We ran a calculation of effective masses (r²SCAN on HSE06's structure, without spin-orbit coupling) on rhombohedral AlO<sub>6</sub>Pb<sub>2</sub>Sb (space group R3m, No. 160) and found that its average hole effective mass (r2SCAN) is 0.74 m0, its conduction-band density of states effective mass is 0.37 m0, its minimum directional electron effective mass is 0.37 m0, its effective electron mass m<sub>n</sub>* in the direction of largest mass is 0.37 m0, its interband spacing to the next-higher band at the electron band edge is 4.89 eV and its DOS effective mass m<sub>d</sub>* for holes is 2.23 m0.
When tetragonal AgLuS<sub>2</sub> (space group I4<sub>1</sub>md, No. 109) is calculated with a calculation of effective masses (r²SCAN on HSE06's structure, without spin-orbit coupling), the average hole effective mass (r2SCAN) is 0.64 m0, the conduction-band density of states effective mass is 0.29 m0, the minimum directional electron effective mass is 0.24 m0, the effective electron mass m<sub>n</sub>* in the direction of largest mass is 0.33 m0, the interband spacing to the next-higher band at the electron band edge is 0.49 eV and the DOS effective mass m<sub>d</sub>* for holes is 1.94 m0.
We ran a calculation of effective masses (r²SCAN on HSE06's structure, without spin-orbit coupling) on M'-O<sub>4</sub>TaY and found that its average hole effective mass (r2SCAN) is 2.47 m0, its conduction-band density of states effective mass is 3.08 m0, its minimum directional electron effective mass is 1.22 m0, its effective electron mass m<sub>n</sub>* in the direction of largest mass is 2.60 m0, its interband spacing to the next-higher band at the electron band edge is 0.56 eV and its DOS effective mass m<sub>d</sub>* for holes is 2.59 m0.
When rhombohedral Ba<sub>2</sub>O<sub>6</sub>TeTi (space group R3m, No. 160) is calculated with a calculation of effective masses (r²SCAN on HSE06's structure, without spin-orbit coupling), the average hole effective mass (r2SCAN) is 1.00 m0, the conduction-band density of states effective mass is 1.43 m0, the minimum directional electron effective mass is 1.57 m0, the effective electron mass m<sub>n</sub>* in the direction of largest mass is 1.75 m0, the interband spacing to the next-higher band at the electron band edge is 0.26 eV and the DOS effective mass m<sub>d</sub>* for holes is 0.98 m0.
We ran a calculation of effective masses (r²SCAN on HSE06's structure, without spin-orbit coupling) on monoclinic KN<sub>3</sub>Si<sub>2</sub> (space group Cc, No. 9) and found that its average hole effective mass (r2SCAN) is 2.02 m0, its conduction-band density of states effective mass is 0.85 m0, its minimum directional electron effective mass is 0.38 m0, its effective electron mass m<sub>n</sub>* in the direction of largest mass is 1.74 m0, its interband spacing to the next-higher band at the electron band edge is 1.85 eV and its DOS effective mass m<sub>d</sub>* for holes is 3.84 m0.
We ran a calculation of effective masses (r²SCAN on HSE06's structure, without spin-orbit coupling) on thortveitite-type Ge<sub>2</sub>In<sub>2</sub>O<sub>7</sub> and found that its average hole effective mass (r2SCAN) is 3.30 m0, its conduction-band density of states effective mass is 0.27 m0, its minimum directional electron effective mass is 0.26 m0, its effective electron mass m<sub>n</sub>* in the direction of largest mass is 0.29 m0, its interband spacing to the next-higher band at the electron band edge is 4.61 eV and its DOS effective mass m<sub>d</sub>* for holes is 5.38 m0.
We ran a calculation of effective masses (r²SCAN on HSE06's structure, without spin-orbit coupling) on KCuO (space group Pnma) and found that its average hole effective mass (r2SCAN) is 1.00 m0, its conduction-band density of states effective mass is 3.08 m0, its minimum directional electron effective mass is 0.76 m0, its effective electron mass m<sub>n</sub>* in the direction of largest mass is 3.20 m0, its interband spacing to the next-higher band at the electron band edge is 0.48 eV and its DOS effective mass m<sub>d</sub>* for holes is 10.17 m0.
When monoclinic Ba<sub>2</sub>BiO<sub>6</sub>Ta is calculated with a calculation of effective masses (r²SCAN on HSE06's structure, without spin-orbit coupling), the average hole effective mass (r2SCAN) is 0.45 m0, the conduction-band density of states effective mass is 0.59 m0, the minimum directional electron effective mass is 0.42 m0, the effective electron mass m<sub>n</sub>* in the direction of largest mass is 1.06 m0, the interband spacing to the next-higher band at the electron band edge is 0.35 eV and the DOS effective mass m<sub>d</sub>* for holes is 0.83 m0.
When rhombohedral BiO<sub>6</sub>SbSr<sub>2</sub> (space group R-3, No. 148) is calculated with a calculation of effective masses (r²SCAN on HSE06's structure, without spin-orbit coupling), the average hole effective mass (r2SCAN) is 1.17 m0, the conduction-band density of states effective mass is 1.00 m0, the minimum directional electron effective mass is 0.49 m0, the effective electron mass m<sub>n</sub>* in the direction of largest mass is 0.49 m0, the interband spacing to the next-higher band at the electron band edge is 1.79 eV and the DOS effective mass m<sub>d</sub>* for holes is 3.77 m0.
We ran a calculation of effective masses (r²SCAN on HSE06's structure, without spin-orbit coupling) on rhombohedral BBiO<sub>3</sub> (space group R-3c, No. 167) and found that its average hole effective mass (r2SCAN) is 0.79 m0, its conduction-band density of states effective mass is 1.88 m0, its minimum directional electron effective mass is 0.80 m0, its effective electron mass m<sub>n</sub>* in the direction of largest mass is 1.15 m0, its interband spacing to the next-higher band at the electron band edge is 0.74 eV and its DOS effective mass m<sub>d</sub>* for holes is 0.79 m0.
When hexagonal O<sub>3</sub>TeTl<sub>2</sub> (space group P6<sub>3</sub>, No. 173) is calculated with a calculation of effective masses (r²SCAN on HSE06's structure, without spin-orbit coupling), the average hole effective mass (r2SCAN) is 0.82 m0, the conduction-band density of states effective mass is 1.78 m0, the minimum directional electron effective mass is 0.88 m0, the effective electron mass m<sub>n</sub>* in the direction of largest mass is 0.89 m0, the interband spacing to the next-higher band at the electron band edge is 0.58 eV and the DOS effective mass m<sub>d</sub>* for holes is 0.83 m0.
When Ruddlesden-Popper Ba<sub>2</sub>O<sub>4</sub>Sn is calculated with a calculation of effective masses (r²SCAN on HSE06's structure, without spin-orbit coupling), the average hole effective mass (r2SCAN) is 2.19 m0, the conduction-band density of states effective mass is 0.40 m0, the minimum directional electron effective mass is 0.40 m0, the effective electron mass m<sub>n</sub>* in the direction of largest mass is 0.42 m0, the interband spacing to the next-higher band at the electron band edge is 1.29 eV and the DOS effective mass m<sub>d</sub>* for holes is 5.69 m0.